Simulation summary

At the SevenNet-0 (machine-learned potential) level, CrW3C2N2 (space group Fmm2, no. 42) shows a lowest zone-center optical phonon frequency (negative if imaginary) of 52.15 cm-1.

At the PBE level, L12 trinickel silicide (keeping the Ni3Ge lattice) shows a lowest zone-center optical phonon frequency (negative if imaginary) of 166.2 cm-1.

According to MACE-MPA-0 (machine-learned potential), YScTa2O8 (space group P2, no. 3) has a lowest zone-center optical phonon frequency (negative if imaginary) of 92.95 cm-1.

According to PET-OMat-S (machine-learned potential), HfAlCSi (space group R3m, no. 160) has a lowest zone-center optical phonon frequency (negative if imaginary) of 134.6 cm-1.

At the PBE level, an isolated sheet of molybdenum disulfide shows a lowest zone-center optical phonon frequency (negative if imaginary) of 275.6 cm-1.

According to PBEsol, InAlSb2 (space group P-4m2) (-2.25% biaxial strain in the (001) plane, other dimensions held) has a lowest zone-center optical phonon frequency (negative if imaginary) of 39.13 cm-1.

According to PBEsol, HfZrTi2O8 (space group Cmm2) (-0.5% uniaxial strain along [100]) has a lowest zone-center optical phonon frequency (negative if imaginary) of 20.43 cm-1.

According to GFN1-xTB (tight binding), Ti2CN (space group P4/mmm, no. 123) (uniaxially strained by -0.8% along [100]) has a lowest zone-center optical phonon frequency (negative if imaginary) of 229.6 cm-1.

According to MACE-MPA-0 (machine-learned potential), Hf5CP4 (space group R-3m, no. 166) has a lowest zone-center optical phonon frequency (negative if imaginary) of 48.56 cm-1.

At the optB88-vdW level, PdTe2 (space group P-3m1) (+1.12% shear strain between [1-100] and [0001]) shows a lowest zone-center optical phonon frequency (negative if imaginary) of 52.77 cm-1.

At the r2SCAN+D3(BJ) level, Al4P3As (space group R3m, no. 160) shows a lowest zone-center optical phonon frequency (negative if imaginary) of 73.35 cm-1.

According to MACE-MPA-0 (machine-learned potential), TiHfCN (space group P4/mmm, no. 123) (under biaxial strain of +2.25% in the (001) plane) has a lowest zone-center optical phonon frequency (negative if imaginary) of 169.0 cm-1.